Computed values

| Compound | Symmetry | Case | Theory | Mean distance to the nearest neighbour [Å] | Distance between the film's outermost nuclei [Å] | Shortest distance between two atoms [Å] |
|---|---|---|---|---|---|---|
| Mo$_2$AsP | #26 | (010) slab, thickness t = 6.4 Å | DFT-PBE | 2.394 | 5.087 | 2.347 |